First-principles data

| formula | symmetry | case | functional | remark | result |
|---|---|---|---|---|---|
| LaYO3 (lanthanum yttrium oxide) | P3m1, trigonal | - | GW (G₀W₀@PBE) | - | computed band gap 5.87 eV |
| Ga6 S2 Se3 Te1 | P321, trigonal | -2.4% biaxial strain in the (0001) plane | PBE+D3(BJ) | - | mean in-plane stress (negative in compression) -2.960 GPa |
| C1 Ge1 Si1 Sn1 | Pmm2, orthorhombic | at 15 GPa | rSCAN | - | density of states within about 0.2 eV of the Fermi energy 0.213 states/eV per atom; ⟨vF⟩ 9.438 10⁵ m/s |
| BaCaTi2O6 (barium calcium titanium oxide) | Cm, monoclinic | - | SevenNet-l3i5 (machine-learned potential) | - | volume 12.7 Å3/atom |
| In-Au-Pd-Bi compound InAuPdBi | F-43m, cubic | - | PET-OMat-S (machine-learned potential) | without LO-TO splitting | highest optical phonon frequency at Γ 98 1/cm |
| NaAg4Br5 (sodium silver bromide) | C2/m, monoclinic | +2.4% biaxial strain in the (001) plane | WC | doubtful: it relaxed to a cell whose proportions differ from the given one's by over 8% | electron effective mass 0.20 m₀ |
| Ag-Cu-Sn compound Ag3Cu9Sn4 | Pm, monoclinic | +1.5% uniaxial strain along [001] | RPBE | - | uniaxial normal stress (compression negative) 1.006 GPa |
| Fe-Co-Pt-Ni compound FeCoPtNi | Pmmm, orthorhombic | - | EAM (force field) | without LO-TO splitting | highest optical phonon frequency at Γ 278 1/cm |
| As1 In4 P3 | Amm2, orthorhombic | - | r2SCAN | doubtful: it includes the strain energy of another functional's geometry | E_form -0.37 eV per atom |
| C1 Hf6 N5 | P-3m1, trigonal | +1% uniaxial strain along [1-100] | PET-OMat-S (machine-learned potential) | - | volume 11.9 Å3/atom |
| S1 Se1 W1 | - | nanosheet | AM05 | doubtful | electron affinity (EA) 3.28 eV |
| Se2 Ta1 Te2 Y1 | P-6m2, hexagonal | - | LDA | - | density of states within about 0.4 eV of the Fermi energy 0.850 states/eV per atom |
| MnSTe | P-6m2 | - | vdW-DF-C09 | - | net magnetic moment μ 0.40 μ_B/atom |
| HfTa3O8 (hafnium tantalum oxide) | Cmmm, orthorhombic | - | LAK | doubtful | density of states within about 0.4 eV of the Fermi energy 0.825 states/eV per atom |
| Bi2Te | P-3m1 | on the lattice of Sb2Te | HSE03 | doubtful: the step to a band edge, which was taken from another method's bands, may not hold here | computed band gap 0.00 eV |
| Al3 N1 P2 | P3m1, trigonal | -1.5% biaxial strain in the (0001) plane | r2SCAN | without LO-TO splitting | highest optical phonon frequency at Γ 694 1/cm |
| Al8 S1 Se3 Te4 | P3m1, trigonal | -2.4% biaxial strain in the (0001) plane | PBE+D3(BJ) | - | hole effective mass mh* harmonically averaged over directions 0.320 m₀; ΔE vs. the undeformed cell 10.48 meV/atom; mean in-plane stress (negative in compression) -2.594 GPa |
| O8 Si1 Ti3 | C2/m, monoclinic | - | PBEsol | - | computed band gap 1.43 eV |
| CuPt-ordered InAlP2 | - | - | PBE | without LO-TO splitting | highest optical phonon frequency at Γ 409 1/cm |
| CdCo5O6 (cadmium cobalt oxide) | P3m1, trigonal | at 8 GPa | PBEsol | - | net magnetic moment μ 1.22 μ_B/atom |
| δ′-NbN | P63/mmc | +2% biaxial strain in the (0001) plane | PET-OMat-S (machine-learned potential) | - | wavenumber of the lowest-lying optical phonon at the Brillouin zone centre (negative if imaginary) 163.9 1/cm |
| awaruite (Ni3Fe) | - | +0.5% uniaxial strain along [001] | LDA | doubtful | density of states within about 0.2 eV of the Fermi energy 0.827 states/eV per atom |
| Mg3ZnO4 | Pm-3m | +3.6% shear strain between [001] and [110] | HSE06@PBE | - | computed direct band gap 4.731 eV |
| Zn2CdWO6 | Imm2 | - | r2SCAN | - | E_form -1.59 eV per atom |